Computed values

Calculations on an intermediate in the gas-phase exchange of ligands between IrF6 and Al(C2H5)3 to give Ir(C2H5)F5 and Al(C2H5)2F (quartet, whose only reacting bonds are the old Ir-F and the new Al-F) with ωB97M-V//ωB97X-D3(BJ) (remark: not checked against measurements; strong spin-orbit coupling is left out) yield an enthalpy at 298 K with respect to the infinitely separated reactants of -360.1 kJ/mol.
Calculations on an inhibitor layer of acetone (bound by acetone → C3H5O* + ½ H2) on clean (110) facet of W (1.48 nm² of surface per supercell) with optB88-vdW//r2SCAN+rVV10 (remark: r2SCAN+rVV10 missed its lab check on layers' densities and losses) yield a reaction energy per added molecule from 0 to 0.7 per nm² of -1.78 eV, a reaction energy per added molecule from 0.7 to 1.3 per nm² of -1.77 eV, a reaction energy per added molecule from 1.3 to 2 per nm² of -1.90 eV, a reaction energy per added molecule from 2 to 2.7 per nm² of -2.04 eV, a reaction energy per added molecule from 2.7 to 4 per nm² of -1.00 eV and a reaction energy per added molecule from 4 to 4.7 per nm² of -0.90 eV.
Calculations on the aqueous half-reaction [Au(C2O4)(OH)(H2O)] + 2 e⁻ ⇌ [Au(C2O4)(OH)]²⁻ + H2O (ligand, in any protonation state: oxalate) with ωB97M-V/SMD//B3LYP-D4 with 12 explicit outer waters (remark: the method's mean absolute error on like measurements is 0.19 V) yield a standard potential E° vs. SHE of 0.89 V.
With RPBE on r2SCAN+rVV10 geometries, we obtain for one yttrium atom on an unsupported GaS monolayer with one sulfur vacancy on the upper side (remark: the same calculation in r2SCAN+rVV10 missed its lab check; may not be converged; the highest hop lies on one face, not in the crossing) a penetration transition-state energy vs. free atom of -2.11 eV and a transition-state energy for passing through the sheet, relative to an adatom on the pristine sheet of -0.96 eV.